According to HSE, Sr₄SbAs (Cmcm, no. 63) (remark: doubtful: it includes the strain energy of another functional's geometry) has an alloy formation enthalpy from the I4/mmm parent compounds Sr₂Sb and Sr₂As of 14.14 meV per atom.
At the rVV10 level, ScHBrI (R3m, no. 160) shows a volume of 22 A^3/atom.